Simulation summary

Re (space group P63/mmc), in shear on (0001) along [2-1-10], other stresses relaxed by r2SCAN (remark: in r2SCAN the structure is unstable, or nearly so, even before it's strained) -> distance between the Re-Re neighbours that the load stretches most (at 0% shear strain) 2.740 Å, distance between the Re-Re neighbours that the load stretches most (at 1.4% shear strain) 2.756 Å, distance between the Re-Re neighbours that the load stretches most (at 3.5% shear strain) 2.782 Å, distance between the Re-Re neighbours that the load stretches most (at 7% shear strain) 2.828 Å, distance between the Re-Re neighbours that the load stretches most (at 10.5% shear strain) 2.877 Å, distance between the Re-Re neighbours that the load stretches most (at 12.2% shear strain) 2.903 Å